When Co_Mo–H_ad defect pair in a free-standing trigonal-prismatic (2H) MoS2 monolayer is calculated with hybrid DFT (HSE06) (remark: such sites, shapes and spins missed their lab check), the d_min(Co–S) in charge state 0 is 2.19 Å, the Bader partial charge on the Co atom, cell charge 0 is 0.59 e, the d_min(H–S) in charge state 0 is 1.35 Å, the height of the H atom above the outermost atomic plane (q = 0) is 1.15 Å, the Bader partial charge on the H atom, cell charge 0 is 0.01 e and the net spin polarization N_↑ − N_↓ in the -1 charge state is 1 μB.
When Co on Ge's site in Ge4Se3S [P-1] (an ordered alloy, on the 2i site with 1 S + 2 Se neighbours at a mean 2.53 Å) is calculated with r2SCAN+rVV10, the nearest-neighbour distance dNN of Co (neighbour: S), charge 0 is 2.29 Å, the off-center distance of the Co dopant, charge state 0 is 0.72 Å, the nearest-neighbour distance dNN of Co (neighbour: S), charge -1 is 2.44 Å and the off-center distance of the Co dopant, charge state -1 is 0.85 Å.